According to r2SCAN meta-GGA, V_Mn[0] in tetragonal Cu4MnSe4 (I-42m) (36-atom cell, μi = μi(pure element)) has an energy of formation of 1.73 eV.